{"compound": "AlGa5P6", "space_group": "Pmm2, #25", "system": "neutral aluminum on the phosphorus site (Al_P) (site 2 of 4), 24-atom cell", "method": "r²SCAN+D3(BJ)-ATM", "remark": "doubtful: the moment doesn't fit the electron count, so bands are partly filled on this k-mesh", "theoretical widest gap near the Fermi level [eV]": 0.422, "theoretical gap between filled and empty levels [eV]": 0.000}
{"compound": "AlCuMg3PdY3", "space_group": "P3, #143", "system": "neutral palladium on the yttrium site (Pd_Y), 27-atom cell", "method": "HSE12", "density of states within about 0.4 eV of the Fermi level [states/eV per atom]": 0.514}
{"compound": "Cd4S4TeZn", "space_group": "R3m, #160", "system": "(11-20)-oriented surface, 8.3 Å film", "method": "vdW-DF-cx", "electron affinity [eV]": 3.98}
{"compound": "SrFeO6I", "space_group": "P312", "system": "(11-20) surface, 7.8 Å film", "method": "HSE06", "remark": "not the ground state", "theoretical band gap [eV]": 1.58}
{"compound": "As2CuPd7", "space_group": "I4/mmm, #139", "method": "PBEsol", "remark": "doubtful: it relaxed to a cell whose proportions differ from the given one's by over 8%", "density of states within about 0.4 eV of the Fermi level [states/eV per atom]": 0.489}
{"compound": "AlIn2PSb2", "space_group": "Pm, #6", "method": "BLYP", "remark": "doubtful: it includes the strain energy of another functional's geometry", "formation energy [eV/atom]": -0.25}
{"compound": "TlSe-type In0.5Ga0.5Te", "system": "substitutional silicon impurity at the gallium site (Si_Ga), 1 in 8", "method": "HSE06", "remark": "doubtful: it includes the strain energy of another functional's geometry", "substitution energy [eV]": 1.38}
{"compound": "Cu3Rh3S8", "space_group": "R-3m, #166", "system": "neutral rhodium on the copper site (Rh_Cu) (4-fold site), 28-atom cell, from the pure elements", "method": "SevenNet-l3i5 (machine-learned potential)", "formation energy [eV]": -0.47}
{"compound": "Cu2Pd5Sb", "space_group": "C2/m, #12", "system": "neutral palladium monovacancy (V_Pd) (next to 8 Pd and 4 Sb), 32-atom cell", "method": "r²SCAN+SOC", "density of states within about 0.4 eV of the Fermi level [states/eV per atom]": 0.384}
{"compound": "GeIrP", "space_group": "Pmn21, #31", "method": "PBEsol", "lowest optical phonon at the zone centre (negative if imaginary) [cm⁻¹]": 111.8}
{"compound": "AsClSe", "space_group": "P3m1, #156", "system": "nanosheet, 2 layers", "method": "PBEsol+D3(BJ)+SOC", "hole mass (harmonic mean over directions) [m_e]": 0.756}
{"compound": "CuKNaS2", "space_group": "Cmc21, #36", "method": "r2SCAN", "density [g/cm³]": 2.864, "mean distance to the nearest neighbour [Å]": 2.600, "lattice constant a [Å]": 3.495, "lattice constant b [Å]": 11.31, "lattice constant c [Å]": 11.14, "mean distance from Cu to its 4 nearest neighbours [Å]": 2.332}
{"compound": "TaTiMo2Al12", "space_group": "Fmmm", "system": "Ga substituting for Al (next to 8 Al and 4 Mo), 1 in 24", "method": "PBEsol", "substitution energy [eV]": 0.17}
{"compound": "O5TaV", "space_group": "P4/nmm, #129", "method": "r2SCAN", "lattice constant a [Å]": 6.810, "lattice constant c [Å]": 3.988}
{"compound": "Nb3Ru", "space_group": "Cmcm, #63", "method": "PBEsol", "density of states within about 0.2 eV of the Fermi level [states/eV per atom]": 0.610}
{"compound": "GeN4Y2Zn", "space_group": "Pm, #6", "system": "substitutional carbon impurity at the nitrogen site (C_N) (next to 2 Ge), 1 in 16", "method": "LDA", "remark": "doubtful: it includes the strain energy of another functional's geometry", "substitution energy [eV]": 3.55}
{"compound": "HgZnSe2", "space_group": "I-42d", "system": "(110) surface, 6.3 Å film", "method": "r2SCAN", "electron affinity [eV]": 4.20}
{"compound": "Hg4SSe3", "space_group": "Pmm2", "system": "As substituting for Se (site 1 of 2), 1 in 12", "method": "PBEsol", "substitution energy [eV]": 1.07}
{"compound": "Ge2MnNiY", "space_group": "I-4m2, #119", "system": "(100)-oriented surface, 8.0 Å film", "method": "LDA", "density of states within about 0.2 eV of the Fermi level [states/eV per atom]": 0.926, "spin polarisation near the Fermi level [%]": -13.64, "largest spin moment on one atom [μB]": 3.343}
{"compound": "Nb2WCrC2", "space_group": "P4mm", "method": "MS1", "density of states within about 0.4 eV of the Fermi level [states/eV per atom]": 0.493}
{"compound": "OsSi3Th", "space_group": "I4mm, #107", "system": "neutral thorium on the osmium site (Th_Os), 25-atom cell, from the pure elements", "method": "r²SCAN-L", "remark": "doubtful: it includes the strain energy of another functional's geometry", "formation energy [eV]": 5.97}
{"compound": "N2Sn", "space_group": "Pa-3, #205", "method": "PBEsol", "formation energy [eV/atom]": 0.27}
{"compound": "LaAg5Zn7", "space_group": "C2", "system": "(100) surface, 4.6 Å film", "method": "HSE06", "work function [eV]": 4.06}
{"compound": "Al4CoIr5", "system": "film, in (110) orientation,, about 8 Å thick", "method": "PBEsol", "lattice constant a [Å]": 4.205, "lattice constant b [Å]": 14.94, "mean distance to the nearest neighbour [Å]": 2.525, "height between the outermost atoms [Å]": 6.649}
{"compound": "YMnRuC2", "space_group": "I-4m2", "system": "neutral Ru vacancy, 25-atom cell", "method": "r2SCAN", "remark": "doubtful: it relaxed to a cell whose proportions differ from the given one's by over 8%", "density of states within about 0.4 eV of the Fermi level [states/eV per atom]": 0.446, "spin polarisation near the Fermi level [%]": -3.44, "net spin moment of the cell [μB]": 11.41, "largest spin moment on one atom [μB]": 2.533}
{"compound": "Al2As3Ga2Sb", "space_group": "Cm, #8", "system": "substitutional tellurium impurity at the antimony site (Te_Sb) (site 2 of 2), 1 in 6", "method": "OFR2", "theoretical gap between filled and empty levels [eV]": 0.000}
{"compound": "tantalum(IV) chloride", "space_group": "C2/m, #12", "system": "neutral chlorine monovacancy (V_Cl) (site 3 of 3), 40-atom cell", "method": "HSE06+D3(BJ)", "theoretical widest gap near the Fermi level [eV]": 1.085, "theoretical gap between filled and empty levels [eV]": 0.875, "net spin moment of the cell [μB]": 1, "largest spin moment on one atom [μB]": 0.433}
{"compound": "CdHg4Te8Zn3", "space_group": "Cmm2, #35", "system": "substitutional copper impurity at the zinc site (Cu_Zn) (site 2 of 2), 1 in 6", "method": "HSE06", "theoretical widest gap near the Fermi level [eV]": 0.769, "theoretical gap between filled and empty levels [eV]": 0.000}
{"compound": "NaCa3Bi2H", "space_group": "Immm", "system": "(100) surface, 6.9 Å film", "method": "LDA", "work function [eV]": 3.56}
{"compound": "CaPdAuAg", "space_group": "I-4m2", "system": "(100) surface, 6.3 Å film", "method": "HSE06", "remark": "doubtful: it includes the strain energy of another functional's geometry", "surface energy [J/m2]": 0.79}
{"compound": "VTa2C2", "space_group": "Immm", "method": "PBEsol", "volume [Å³/atom]": 11.8}
{"compound": "alpha-PbO2-type GeO2", "space_group": "Pbcn", "method": "DD-r²SCANH", "theoretical widest gap near the Fermi level [eV]": 5.167, "theoretical gap between filled and empty levels [eV]": 5.167, "measured": "GeO2 (rutile, P42/mnm): band gap 4.68 eV"}